First-principles data

an isolated pair of neutral Be and Pb atoms, lowest electronic state found, head-on collision, by centre-of-mass energy | scalar-relativistic PBE0 (remark: not checked against measurements; lacks spin-orbit coupling, which matters here) | distance of closest approach (at 1 eV) 1.809 Å | distance of closest approach (at 3 eV) 1.666 Å | distance of closest approach (at 10 eV) 1.419 Å | distance of closest approach (at 30 eV) 1.137 Å | distance of closest approach (at 100 eV) 0.849 Å